Within rev-vdW-DF2, Ni(CH3NC(CH3)NCH2)(Me-amd) adsorbed on Ni(111) (Me-amd: N,N'-dimethylacetamidinate) is found to have a shortest Ni_ads–Ni_surf distance of 2.48 angstrom, a d_min(C–Ni), adsorbate C to surface Ni of 1.98 angstrom, a d_min(N–Ni), adsorbate N to surface Ni of 1.93 angstrom, a longest Ni–N bond in the adsorbed species of 1.96 angstrom, a longest C–N bond in the adsorbed species of 1.47 angstrom and an intra-adsorbate C–C bond length of 1.51 angstrom.